Computed values

At the r2SCAN meta-GGA level, monoclinic BiMg₂ScMo₆O₂₄ (P2₁, #4) shows an E_f of -2.22 eV/atom.
At the r2SCAN meta-GGA level, monoclinic Sm₃Ru₂Ge₄ (C2/m, #12) shows an E_f of -0.82 eV/atom.